First-principles data

- RuHf₂Ge₂ (space group P4/mbm): DFT (PBEsol) formation energy -0.73 eV/atom
- CuMo₃V₄ (space group P4/mmm): PET-OMat-S (machine-learned potential) volume 14.1 Å^3/atom
- PtCdLa₂O₆ (space group R-3), -2.4% uniaxial strain along [1-100]: GW (G0W0 from r2SCAN) calculated minimum vertical band gap 3.357 eV
- NiMgC₂O₆ (space group R-3): DFT (PBEsol) minimum optical phonon frequency ω_min at the Γ point (imaginary modes negative) 217.2 cm⁻¹
- C₂H₄Bi₄ (space group Cc): PBEsol+D3 electron effective mass m* 0.53 mₑ
- C₁₂H₆S₆ (space group C2/c): r2SCAN+D3(BJ)-ATM+SOC (remark: doubtful) directionally averaged hole effective mass (harmonic mean) 3.276 mₑ
- FeMnNi3 (space group Imm2): HSE03 net spin moment 1.80 μB per atom
- IrC₄N₂H₄Br₂ (space group Cmmm): SCAN+rVV10 (remark: doubtful: a missing or small moment may come from starting with too little spin, or none) calculated band gap Eg 0.00 eV
- Rh₂TaB₄ (space group Immm): hybrid DFT (HSE06) calculated band gap Eg 0.00 eV
- CdAgF₃ (space group Pm-3m): r2SCAN+SOC (remark: doubtful) directionally averaged hole effective mass (harmonic mean) 0.985 mₑ
- Al₃Ru₄Nb (space group Cmmm), -1.6% biaxial strain in the (100) plane: HISS calculated band gap Eg 0.00 eV
- Bi₂Te₃O₁₀ (space group C2/c), -0.75% biaxial strain in the (001) plane: DFT (r2SCAN) maximum first-shell bond length around bismuth 2.585 angstrom, ε⊥ (normal to the (001) plane) 0.373 %